Within TASK, SrLa2Cu3Ag3 (space group P-62m) (+1.6% uniaxial strain along [11-20]) is found to have a density of states within about 0.2 eV of the Fermi energy of 0.567 states/eV per atom.
Within GGA-PBEsol, tetragonal CrPd9Ag2 (space group P4/mmm, tetragonal) (↑↓↑↓ spin stacking of (110) planes) is found to have a density of states within about 0.4 eV of the Fermi energy of 1.106 states/eV per atom, a largest local magnetic moment (spin contribution) of 2.801 Bohr magnetons and an E − E(FM start) of -57.90 meV per Cr atom.